r2SCAN run on Mg4Zn2S4TeSe in Cm finished: E_f = -1.31 eV per atom
HSE06 run on ScMo5 in Cmmm (remark: doubtful: it includes the strain energy of another functional's geometry) finished: E_f = 0.05 eV per atom
HSE06 run on Ti6RuCu5 in Cmm2 (remark: doubtful: it includes the strain energy of another functional's geometry) finished: E_f = -0.15 eV per atom
rev-vdW-DF2 run on α-MgCl2 in R-3m, atomically thin sheet, 1 layer finished: E_f = -2.03 eV per atom
HSE06 run on delafossite CuGaO2 in R-3m (remark: doubtful: it includes the strain energy of another functional's geometry) finished: E_f = -1.43 eV per atom
HSE06 run on Co3Ni2Si5 in P4/mmm (remark: doubtful: it includes the strain energy of another functional's geometry) finished: E_f = -0.20 eV per atom
HSE06 run on CoSBr in C2/m (remark: doubtful: it includes the strain energy of another functional's geometry) finished: E_f = -0.55 eV per atom
HSE06 run on ordered BaZnSe0.5S1.5 in Pm finished: E_f = -1.51 eV per atom
r2SCAN+D3(BJ) run on CaAg2GeS4 in I222 finished: E_f = -0.88 eV per atom
HSE06 run on Mo8Cr in I4/mmm (remark: doubtful: it includes the strain energy of another functional's geometry) finished: E_f = 0.15 eV per atom
MACE-MPA-0 (machine-learned potential) run on VMoCu10 in C2/m finished: E_f = 0.20 eV per atom
optB86b-vdW run on Ti6ZnTe2 in P-62m (remark: doubtful: it includes the strain energy of another functional's geometry) finished: E_f = -0.38 eV per atom
PBEsol run on ordered BaYSb0.5As0.5 in Cmcm finished: E_f = -0.89 eV per atom
r2SCAN run on ordered ScHf1.5Zr1.5N4 in Fmmm finished: E_f = -2.08 eV per atom
PET-OMAD-S (machine-learned potential) run on Sr2PdGa10 in I4/mmm finished: E_f = -0.45 eV per atom
PBEsol run on HfNbCoSi2 in C2/m finished: E_f = -0.84 eV per atom